Computed values

Crystal & Symmetry & Case & Method & Remark & Heat of formation [eV/atom] & experimental value \\
\hline
Ir2CuAl4 & R-3m & - & DFT-PBEsol & - & -0.68 & - \\
monoclinic In$_3$Se$_2$S$_2$ & C2/m & - & r2SCAN+rVV10 & - & -0.72 & - \\
Sr4Sb2O & I4mm & - & DFT-r2SCAN & - & -1.83 & - \\
cubic cesium silver gallium chloride (Cs$_2$AgGaCl$_6$) & Fm-3m & - & DFT-r2SCAN & - & -1.63 & - \\
HfTi2Te6 & P-31m & - & HSE06+D3(BJ) & doubtful: it includes the strain energy of another functional's geometry & -0.84 & - \\
tetragonal cesium cobalt phosphide (CsCo$_2$P$_2$) & I4/mmm & - & DFT-HSE06 & doubtful: it includes the strain energy of another functional's geometry & -0.35 & - \\
rhombohedral cadmium sulfide (CdS) & R3m & - & DFT-r2SCAN & - & -0.83 & CdS (P63mc): formation enthalpy -161.9 kJ/mol (single crystal, 298 K) \\
hexagonal strontium nickel copper silicide (SrNiCuSi) & P-6m2 & - & GAM & doubtful: it includes the strain energy of another functional's geometry & -0.18 & - \\
tetragonal ordered CsRbTe$_{0.75}$Se$_{0.25}$ & I4mm & - & DFT-r2SCAN & - & -1.23 & - \\
trigonal ordered YAgTe$_{1.5}$Se$_{0.5}$ & P-3m1 & - & DFT-r2SCAN & - & -1.16 & - \\
monoclinic ordered Ba$_{0.2}$Sr$_{0.8}$O & C2/m & - & DFT-PBEsol & - & -2.75 & - \\
PbGe2Se3 & Cmcm & - & r2SCAN+rVV10 & - & -0.18 & - \\
HfGe6C7 & Imm2 & - & DFT-PBEsol & - & 0.35 & - \\
rhombohedral intermetallic Fe$_4$Ni & R-3m & - & r2SCAN+rVV10 & doubtful: it includes the strain energy of another functional's geometry & 0.06 & - \\
Ba2Mg2AsPH2 & P31m & - & vdW-DF-cx & doubtful: it includes the strain energy of another functional's geometry & -0.93 & - \\
rhombohedral V$_2$Ti$_2$CN$_3$ & R-3m & - & DFT-r2SCAN & - & -1.33 & - \\
triclinic V$_9$Te$_2$Se$_6$ & P1 & - & DFT-r2SCAN & doubtful: it includes the strain energy of another functional's geometry & -0.63 & - \\
monoclinic titanium cobalt selenide (TiCo$_2$Se$_3$) & P2$_1$/m & 2D slab, 1 ML & r2SCAN+rVV10 & - & -0.61 & - \\
rhombohedral CoLa$_2$SrBaTe$_2$O$_{12}$ & R3 & - & DFT-HSE06 & - & -2.31 & - \\
Ga6Al4AsN3P6 & C2 & - & DFT-r2SCAN & - & -0.57 & - \\
tetragonal iron gallium silicide (Fe$_6$GaSi) & P4/mmm & - & DFT-r2SCAN & doubtful: it includes the strain energy of another functional's geometry & -0.09 & - \\
tetragonal barium palladium tin antimonide (BaPd$_2$SnSb) & P4/nmm & - & DFT-HSE06 & doubtful: it includes the strain energy of another functional's geometry & -0.92 & - \\
rhombohedral ordered Ca$_2$NBr$_{0.5}$I$_{0.5}$ & R-3m & - & rev-vdW-DF2 & doubtful: it includes the strain energy of another functional's geometry & -1.54 & - \\
tetragonal intermetallic Ti$_2$TaNi & P4/mmm & - & r2SCAN+rVV10 & doubtful: it includes the strain energy of another functional's geometry & -0.18 & - \\